Simulation summary

Compound; Space group; Case; Functional; Remark; Result
ZnHgSTe; P2; -; LDA; doubtful: it includes the strain energy of another functional's geometry; ΔE_f -0.29 eV per atom
rammelsbergite (nickel diarsenide); Pnnm; -; r2SCAN; -; electronic density of states near the Fermi level (within about 0.2 eV) 0.376 states/eV per atom
Al₃V₂; C2/m; neutral Al-site vacancy (12-fold site), 30-atom supercell, V-rich conditions; r2SCAN; -; E_f 2.05 eV
HgBeS₂; I4̄2d; (110)-oriented surface, 7.7 Å thick; PBEsol; -; E_surf 0.43 J/m²
InGa2Al5As8; Cm; -; GW (G0W0 from r2SCAN); -; "computed max. energy gap near E_F 1.851 eV; computed ε(lowest unoccupied) − ε(highest occupied) 1.851 eV"
In₆Ni₄La; I4̄2m; (001)-oriented surface, 14.2 Å thick; PET-OMat-S (machine-learned potential); -; E_surf 1.05 J/m²
Ga₂IrBa; P6₃/mmc; Pb dopant on a Ga site, sublattice concentration 1/16; SevenNet-0 (machine-learned potential); -; substitutional energy 0.67 eV
Cs₄Sb₂O₅; Cm; -; HSE06; -; CBM effective mass 1.01 m₀
Ga₅Fe; I4/mcm; Al dopant on a Fe site, sublattice concentration 1/8; PBEsol; doubtful; total magnetization of the cell 1.934 μB
AuSbTe2; Cmmm; neutral Au interstitial, 32-atom cell; rev-vdW-DF2; -; electronic density of states near the Fermi level (within about 0.4 eV) 0.491 states/eV per atom
BaIrP; P213; C substituting for P, 1 in 16; r2SCAN; -; substitutional energy 3.66 eV
Co₃CuY₂Ge₄; P4̄m2; neutral Co-site vacancy (5-fold site), 30-atom supercell; PBEsol; doubtful; total magnetization of the cell 2.257 μB